PBEsol on HSE06 geometries gives the (v_Ga + Mn_Ga) complex in wurtzite GaN (space group P6₃mc) (charge +1, spin 2, about C1 symmetry, nucleus: Ga with 4 N at 1.93 to 1.96 Å, 6.11 Å from the atom with the most spin) (remark: a state with opposed spins is lower; the ground state is unsure; the isotropic part lacks core polarization) an isotropic ⁶⁹Ga hyperfine coupling a of -19.4 MHz and an axial ⁶⁹Ga hyperfine coupling b (A∥ = a + 2b) of 0.06 MHz.